formula & symmetry & theory & volume [Å^3/atom] \\
\hline
NbIn$_{7}$Ag$_{8}$Te$_{8}$Se$_{8}$ & C2, #5 & r²SCAN+rVV10 & 30.3 \\
RhCa & Cmcm, #63 & r2SCAN & 20.5 \\
Ca2AlO3Cl & P4/nmm & r²SCAN+rVV10 & 13.4 \\
Ga$_{2}$CoZr & I4mm, #107 & r2SCAN & 15.1 \\